Task: estimate the rev-vdW-DF2 result for the band of the symmetric C-H stretch of CH2 bonded to C and N (2 modes per cell) at the reacting site before the step O-H* + (O)2Hf(NEtMe)2* → (O)3Hf(NEtMe)* + HNEtMe (earlier: Hf(NEtMe)4 binds at O-H and loses NEtMe as HNEtMe, then the grafted group loses NEtMe as HNEtMe to another O-H) on a-SiO2 terminated by OH at an areal density of 4.1 nm⁻² (1.5 nm² surface cell) (remark: such values missed their lab check in r2SCAN+rVV10; one small patch, and a learned potential made the glass).
Answer: mean harmonic wavenumber weighted by IR intensity 2873 cm^-1

Task: estimate the DFT (PBEsol) result for the band of the antisymmetric N-H stretch of NH2 bonded to Hf and N (one mode per cell) at the reacting site after the step N-HfCl3* + N2H4 → N-HfCl2(NHNH2)* + HCl (earlier: HfCl4 binds at N-H and loses Cl as HCl) on β-Si3N4(0001) surface terminated with 6.0 NH2 and 6.0 NH per nm² (1.5 nm² surface cell) (remark: such values missed their lab check in r2SCAN+rVV10; the product may have lower forms).
Answer: ν̃_harm 3401 cm^-1

Task: estimate the DFT (PBEsol) result for the band of the bend of NH bonded to C and Si (mixed with the antisymmetric deformation of CH3 bonded to C; the higher in wavenumber of 2 such; one mode per cell) at the reacting site before the step O-H* + O-SiH2(NHtBu)* → (O)2SiH2* + tBuNH2 (earlier: SiH2(NHtBu)2 binds at O-H and loses NHtBu as tBuNH2) on a-InGaZnO4 terminated by OH at an areal density of 6.9 nm⁻² (1.2 nm² surface cell) (remark: such values missed their lab check in r2SCAN+rVV10; one small patch, and a learned potential made the glass).
Answer: ν̃_harm 1364 cm^-1

Q: What does rev-vdW-DF2 give for the band of the Ge-H stretch of GeH bonded to Ge and two Si (one mode per cell) at the reacting site after the step Ge2H6(g) → Ge2H5* + H* (at the two atoms of one dimer (bare Ge and bare Ge)) on clean Si(001)-(2×1) surface (2.4 nm² surface cell) (remark: the product may have lower forms)?
A: The ν̃_harm is 1968 cm^-1.